Simulation summary

Compound  Space group  Method  Result
Ru2Co2PtAl5  #99  PBE  volume 13.0 Å³ per atom
HfPtS2Se2  #10  rev-vdW-DF2  electron effective mass 0.42 electron masses